First-principles data

C14 Os2Y, (10-10) face, 9.1 Å slab by PBEsol → density of states within about 0.2 eV of the Fermi energy 1.273 states/eV per atom